Computed values

CoNi$_2$Si$_6$ (space group No. 164), Cu substituting for Co (CuCo), 1 in 4
functional: DFT-PBE
remark: doubtful
substitution energy E$_{sub}$: 2.3 eV

HCdOCl (space group No. 186), (11$\bar{2}$0) slab, 9.1 Å film
functional: r²SCAN+rVV10
EA: 3.8 eV

CdI2-type IrTe$_2$, Nb substituting for Ir (NbIr), 11.1% Nb
functional: DFT-PBE
N(E) within ~0.4 eV of E$_F$: 0.465 states/eV per atom

Co3Au (space group Pm-3m)
functional: DFT-PBE
density: 12.19 g cm⁻³
mean nearest-neighbour distance: 2.621 angstrom
lattice parameter along the a axis: 3.707 angstrom
Au–neighbour distance averaged over the 12 closest atoms: 2.621 angstrom
Co–neighbour distance averaged over the 12 closest atoms: 2.621 angstrom

BaSrO$_{20}$ (space group No. 89)
functional: PBE+D3(BJ)
formation enthalpy: -0.5 eV atom⁻¹

HfO$_2$, (001)-oriented film, about 8 Å thick, with Se for the outermost O
functional: DFT-HSE06
IP: 6.3 eV

MoW$_3$Te$_8$, freestanding sheet
functional: MACE-MPA-0 (machine-learned potential)
alloy formation energy referenced to the corresponding MoTe$_2$ and WTe$_2$ sheets: 1.213 meV/atom

Nb$_3$Ir (space group No. 223), neutral Nb-on-Ir antisite defect (NbIr), 32-atom cell, Nb-rich
functional: DFT-r2SCAN
remark: doubtful
defect formation enthalpy ΔH$_f$: 0.2 eV

SnPtTe$_4$ (space group No. 12), (100) slab, 5.5 Å film
functional: DFT-r2SCAN
remark: doubtful: it includes the strain energy of another functional's geometry
E$_{surf}$: 0.0 J m⁻²

TaWSi$_4$ (space group No. 65), (100) slab, 4.6 Å film
functional: vdW-DF-C09
N(E) within ~0.2 eV of E$_F$: 0.805 states/eV per atom

TaZr3Si4 (space group Pm)
functional: MACE-MPA-0 (machine-learned potential)
Hill shear modulus: 105.4 GPa
Young's modulus E in the Hill approximation: 259.6 GPa
maximum zone-centre vibrational frequency of the computational cell: 381.0 1/cm
ν (Hill average): 0.231
longitudinal acoustic velocity (polycrystalline average): 6.598 km/s
shear sound speed (polycrystalline): 3.901 km/s

cubic ScN, (001) slab, 6.8 Å film
functional: WC
IP: 3.5 eV

ScGaN$_2$ (space group No. 166), neutral N vacancy (VN), 28-atom cell, from the pure elements
functional: MACE-MPA-0 (machine-learned potential)
defect formation enthalpy ΔH$_f$: 3.0 eV

C (space group R-3m), sheet, 3 layers
functional: DFT (LDA)
remark: doubtful: the k-mesh, or the interpolation on it, may be too coarse
energy of cleavage: 0.3 J m⁻²

CdHgSe2 (space group P3m1), (11-20) surface, 4.3 Å film
functional: DFT-PBEsol
E$_{surf}$: 0.2 J m⁻²

MnFe$_2$Al (space group No. 71), Ga substituting for Al (GaAl), under +0.75% of biaxial strain in the (100) plane ({110} on the underlying cubic axes), 1 in 8
functional: optB88-vdW
total magnetization of the cell: 0.014 Bohr magnetons
highest spin moment of any atom: 2.137 Bohr magnetons